NbWAl6 (space group Cmmm)
functional: WC
N(E) within ~0.2 eV of EF: 0.368 states/eV per atom